Simulation summary

the gas-phase EI fragmentation pathway NbFCl + e⁻ → NbF + Cl⁺ + 2e⁻ was studied in r2SCAN-D4//ωB97X-D3(BJ) (remark: not checked against measurements), where its 0 K thermochemical threshold energy equals 18.12 eV.
Within PBE0-D3(BJ), the gas-phase reaction Zn(N(CH3)2)(C2H5) → ZnH(N(CH3)2) + C2H4 (remark: the same calculation in ωB97M-V missed its lab check on main-group barriers) is found to have a ΔH‡(298 K), single step of 197.5 kJ/mol and an activation entropy at 298 K and 1 bar (one step) of -26 J/(mol K).
Within a collision-limit estimate on ωB97M-V//PBE0-D3(BJ), the gas-phase reaction Co(acac)(CO)2 → Co(CO)2 + acac (acac: acetylacetonato) (remark: not checked against measurements; a ground state's spin is unsure) is found to have a log10 of the upper-bound first-order rate constant (s⁻¹) in the high-pressure limit at 200 °C of -19.9, a log10 of the upper-bound first-order rate constant (s⁻¹) in the high-pressure limit at 300 °C of -13.2 and a log10 of the upper-bound first-order rate constant (s⁻¹) in the high-pressure limit at 400 °C of -8.4.
Within PBEsol ΔSCF on HSE06 geometries, a Hf atom (bonded to 7 O at 1.94 to 2.53 Å and 1 H at 2.01 Å; bonded to the added H; 1.5 Å into the orthorhombic Hf0.5Zr0.5O2 from the interface) at interstitial H (charge -1; 3.4 Å into the orthorhombic Hf0.5Zr0.5O2 from the interface) in a stack of orthorhombic Hf0.5Zr0.5O2(100) on amorphous SiO2 (remark: atoms' shifts narrowly missed their lab check; one small model of the interface; the alloy is an ordered stand-in; the frozen core made Hf's shifts 21% too large in test molecules) is found to have a core-level Hf 4f binding-energy shift (relative to the mean line inside the orthorhombic Hf0.5Zr0.5O2 without the defect) of -0.48 eV, an initial-state part of the Hf 4f shift (relative to the mean line inside the orthorhombic Hf0.5Zr0.5O2 without the defect) of -0.44 eV and a total minus initial-state Hf 4f binding-energy shift, both referenced to the average inside orthorhombic Hf$_{0.5}$Zr$_{0.5}$O$_2$ without the defect of -0.04 eV.
the gas-phase dissociative electron attachment e⁻ + GaMe2Br → GaMe2 + Br⁻ was studied in PBE0-D3(BJ)//ωB97X-D3(BJ) (remark: not checked against measurements), where its 0 K thermochemical threshold energy equals 0.84 eV.
the conversion of adsorbed Al(CH$_3$)$_2$Cl and adsorbed RhF$_6$ into adsorbed Al(CH$_3$)$_2$ClF and adsorbed RhF$_5$ on Al/Rh-terminated RhAl(110) was studied in r2SCAN+rVV10//rev-vdW-DF2 (remark: the same calculation in rev-vdW-DF2 missed its lab check; no saddle, as the path falls straight to the products; further bonds break past the saddle; the top lies below the separated reactants or products), where its maximum energy along the proposed reaction path, relative to the separately adsorbed reactants equals -1.43 eV.
Within transition-state theory on r2SCAN+rVV10, the reaction Si-CH3 + CH3OH → Si-OCH3 + CH4 of one molecule with one Si-CH3 bond in Si$_{36}$N$_{22}$C$_{28}$H$_{54}$ model of a-SiCN:H at 39 at% H (one bond chosen as representative, 1.86 Å long, coordination 3 N + 1 C at the attacked Si and 3 H + 1 Si at the leaving C, angles to the bond at that C 109°, 112°, 113°) (remark: not checked against measurements; the glass is a bond-switching model; may be several orders of magnitude too high; no tunnelling or back reaction) is found to have an intrinsic rate constant at 25 °C with the molecule in place at the bond (log10 of the value in s⁻¹) of -26.6 and a log10 of the number of reactions per bond per second at 25 °C when equilibrated with the gas at 1 bar of -26.6.
Within r2SCAN+rVV10, the reaction O-AlMe2* + N2H4 → O-AlMe(NHNH2)* + CH4 (co-reactant's ligand exchange; following O-H* + AlMe3 → O-AlMe2* + CH4; the grafted Al is bonded to one O and one OH of the surface) on alpha-cristobalite SiO$_2$ (101) surface, single silanol coverage 4.9 /nm² (in-plane supercell area 1.63 nm²) is found to have a Bader net atomic charge on the reacting O atom, transition state of -1.54 e, a Bader net atomic charge on the reacting Al atom, transition state of 2.49 e, a Bader net atomic charge on the reacting C atom, transition state of -0.66 e and a Bader net atomic charge on the reacting N atom, transition state of -0.99 e.
Within r2SCAN meta-GGA, Hf-site Ga near the a-HfO$_2$/a-InGaZn$_4$O$_7$ interface (0.7 Å from interface 1 in a-HfO$_2$, coordinated by 5 O) (remark: one site in one model; shallow levels aren't counted) is found to have an energetically favored charge state with the Fermi level at the top of the valence band of amorphous InGaZn$_4$O$_7$ of 1 e and a stable charge state at the CBM of amorphous InGaZn$_4$O$_7$ of -1 e.
Within DFT (PBEsol), wurtzite AlN co-doped with Ca (4.17% of cation sites) and Ta (2.08% of cation sites) (fully relaxed, one Al$_{45}$Ca$_2$TaN$_{48}$ SQS, uniform switching through the layered hexagonal (P6_3/mmc) structure) (remark: the same calculation in r2SCAN+rVV10 missed its lab check; real films switch at far lower fields) is found to have an intrinsic coercive field for forward switching, from the steepest slope of the energy path of 23.9 MV/cm and a homogeneous-switching coercive field from the path's steepest slope, backward of 23.9 MV/cm.
Within detailed balance with unit sticking on rev-vdW-DF2, EtCpH adsorbed on Al/Co-terminated CoAl(110) (EtCpH: 1-ethylcyclopentadiene) (remark: this method missed its lab check on binding energies) is found to have a lg(k$_{des}$/s⁻¹) at T = 200 °C of -1.9, a lg(k$_{des}$/s⁻¹) at T = 300 °C of 1.8 and a lg(k$_{des}$/s⁻¹) at T = 400 °C of 4.4.
Within r2SCAN meta-GGA, the B$_\text{Ti}$ defect in rhombohedral BaTiO$_3$ (remark: this charge state isn't settled) is found to have a Bader charge on B for defect charge state q = +3 of 2.40 e, a Bader charge on B for defect charge state q = +2 of 2.41 e and a Bader charge on B for defect charge state q = -1 of 2.39 e.
an AbA BcB-stacked WS$_2$ bilayer at 0° twist (at 0.5 GPa vertical pressure, sites listed from the bottom up, capitals for anions) was studied in optB86b-vdW (remark: not checked against measurements; sensitive to the choice of valence shells), where its interlayer separation measured between the facing planes of atoms equals 3.006 angstrom.
Within harmonic transition-state theory on r2SCAN+rVV10//rev-vdW-DF2, SiF$_2$I_ad → SiF$_2$_ad + I_ad on RhSi(011) (MnP-type, Si-terminated, axes b < a < c) (remark: the same calculation in rev-vdW-DF2 missed its lab check on barriers; the saddle has no imaginary mode on a rigid slab) is found to have a log10 of the forward rate constant in s⁻¹ at 200 °C of 12.2, a log10 of the forward rate constant in s⁻¹ at 300 °C of 12.2, a log10 of the forward rate constant in s⁻¹ at 400 °C of 12.2 and a log10 of the site-normalized backward rate constant in s⁻¹ at unit coverages, 300 °C of 8.3.
Within rev-vdW-DF2//r2SCAN+rVV10, (dimethylamino)dimethyl(3,3,3-trifluoropropyl)silane adsorbed on amorphous Si$_3$N$_4$, surface groups: 4.3 NH$_2$/nm² + 4.3 NH/nm² (in-plane cell area 1.16 nm²) (remark: not checked against measurements; one patch of a glass that a learned potential made; the slab has a lower form) is found to have a molecular adsorption energy (negative if bound) of -0.76 eV.
Within ωB97X-D3(BJ), gaseous [(ZnBr2)2]⁺ (doublet, cation of: zinc dibromide dimer) is found to have an algebraically smallest Hirshfeld charge of an individual zinc atom of 0.47 e, a maximum Zn partial atomic charge (Hirshfeld) of 0.54 e, an algebraically smallest Hirshfeld charge of an individual bromine atom of -0.17 e, a maximum Br partial atomic charge (Hirshfeld) of 0.12 e, a Hirshfeld spin on each Zn of 0.01 and a lowest Hirshfeld spin population among the bromine atoms of 0.00.
a single molybdenum adatom on molybdenum (110) with palladium on a quarter of the top-layer lattice sites was studied in transition-state theory on RPBE with r2SCAN+rVV10's prefactor (remark: not checked against measurements; the added element's arrangement is assumed), where its single-path hopping rate in the most favorable direction at 25 °C equals 1.8e-08 s⁻¹, its single-path hopping rate in the most favorable direction at 100 °C equals 0.00021 s⁻¹, its single-path hopping rate in the most favorable direction at 250 °C equals 9.5 s⁻¹ and its single-path hopping rate in the most favorable direction at 400 °C equals 3600 s⁻¹.
Within r2SCAN+rVV10//rev-vdW-DF2, the reaction CH3C(CH2)CH2* → CH3C(CH)CH2* + H* on Al/Sc-terminated Al3Sc(111) (remark: not checked against measurements) is found to have a ΔE$_{rxn}$ (species adsorbed separately) of -0.36 eV.
Within r2SCAN+rVV10, adsorption system of SiCl$_4$ on hydroxylated Al$_2$O$_3$(0001) (α phase), 15.3 bridging OH nm^-2 (molecularly adsorbed at 0.73 per nm²) is found to have an O-H(surf)···Cl hydrogen bond length (shortest, H···Cl) of 2.55 angstrom and a largest change in Si-Cl bond length on adsorption of 0.007 angstrom.
the gas-phase dissociative electron attachment e⁻ + CF2I2 → CFI2⁻ + F was studied in PBE0-D3(BJ)//ωB97X-D3(BJ) (remark: not checked against measurements), where its 0 K thermochemical threshold energy equals 2.22 eV.
an N DB with two Si back bonds near the Si$_3$N$_4$/Al$_{0.25}$Ga$_{0.75}$N interfaces on the polar faces (5.2 Å into the amorphous Si3N4 from interface 1, the metal face, (0001), of Al0.25Ga0.75N against Si3N4, total charge 0, reaction: N• + H2 → N-H + H) was studied in RPBE + transition-state theory with a kT/h prefactor (remark: one path at one site in one model; not checked against measurements), where its common logarithm of the forward rate coefficient in s⁻¹, with zero-point correction, at 125 °C equals 7.2, its common logarithm of the forward rate coefficient in s⁻¹, with zero-point correction, at 400 °C equals 9.8, its log10 of the ZPE-corrected reverse rate constant in s⁻¹ at 125 °C equals 7.0 and its log10 of the ZPE-corrected reverse rate constant in s⁻¹ at 400 °C equals 9.7.
Within RPBE, the Si adatom on Si-terminated W5Si3-type W5Si3(101) (topmost atoms moved to the most favorable positions found, as-cut periodicity retained) (remark: the same calculation in r2SCAN missed its lab check on pure metals' adatoms; a lower path may exist; a lower form of the defect may exist; uses lower magnetic states in which it wasn't relaxed) is found to have a migration energy E$_m$ for motion across [$\bar{1}$$\bar{1}$1] of 1.19 eV and an activation energy for diffusion perpendicular to [$\bar{1}$$\bar{1}$1] (formation + migration), stoichiometric crystal at 300 °C of 1.52 eV.
Within HSE06 ΔSCF on r2SCAN geometries, Sn-site vanadium in rutile SnO$_2$ (space group P4$_2$/mnm, #136) (charge +1, atom: O with 1 V at 1.88 Å and 2 Sn at 2.14 to 2.15 Å, 1.9 Å from the defect) (remark: such values missed their lab check) is found to have an O 1s core-level shift relative to the perfect crystal of 0.31 eV.
Ag segregated at the Σ7 (21$\bar{3}$0)[0001] symmetric tilt grain boundary in hcp Ru (solute concentration at the boundary of 1 atom/0.61 nm²) was studied in r2SCAN meta-GGA (remark: this method missed its lab check), where its ΔE$_{seg}$ for the most stable segregation site, bulk Ru substitutional reference (negative = attractive) equals -1.53 eV.